DFT results

fluorinated (111)-oriented slab of bixbyite In<sub>2</sub>O<sub>3</sub> with 3.4 × 10¹⁴ fluorine atoms per cm², reaction In(C2H5)* + 2 F* → In vacancy + InF2(C2H5)(g) at a top In atom (originally bonded to 3 O and 3 F), 1.78 nm² cell by rev-vdW-DF2//r²SCAN+rVV10 (remark: not checked against measurements; a state may be metastable) => E<sub>des</sub>(etch product) 4.00 eV